Calculated properties

## Ra2CuPoO6 (space group #225)
DFT-r2SCAN results
D(E) averaged from about 0.4 eV below to about 0.4 eV above E_F: 0.287 states/eV per atom

## Pt8Cu (space group #139)
DFT-r2SCAN results
D(E) averaged from about 0.4 eV below to about 0.4 eV above E_F: 1.210 states/eV per atom

## CaCo6As4 (space group #187), iron substituting for cobalt (11-fold site), 1 of 18 replaced
DFT-r2SCAN results
D(E) averaged from about 0.4 eV below to about 0.4 eV above E_F: 0.518 states/eV per atom
spin polarization near the Fermi level: -6.37 %
total spin magnetic moment of the cell: 17.94 Bohr magnetons
maximum local spin moment: 2.643 Bohr magnetons

## Ba3RuN3 (space group #176)
DFT-HSE06 results
D(E) averaged from about 0.4 eV below to about 0.4 eV above E_F: 0.614 states/eV per atom

## Cr3Si-type Nb3Si, palladium substituting for silicon, 1 of 8 replaced
rVV10 results
D(E) averaged from about 0.4 eV below to about 0.4 eV above E_F: 1.022 states/eV per atom

## CaAu10Ag2 (space group #2)
HISS results
remark: doubtful
D(E) averaged from about 0.4 eV below to about 0.4 eV above E_F: 0.205 states/eV per atom

## Sn3Ge5 (space group #115), neutral germanium-site vacancy (next to 4 Ge), supercell size: 32 atoms
DFT-PBEsol results
D(E) averaged from about 0.4 eV below to about 0.4 eV above E_F: 0.270 states/eV per atom

## V3MoRu12 (space group Imm2)
DFT-PBEsol results
remark: doubtful: the cells may differ in a second way, such as a distortion that only some of them made, so their differences needn't come from the stated change
D(E) averaged from about 0.4 eV below to about 0.4 eV above E_F: 1.113 states/eV per atom
ΔE_mix vs. P63/mmc VRu3 and P63/mmc MoRu3: 5.279 meV/atom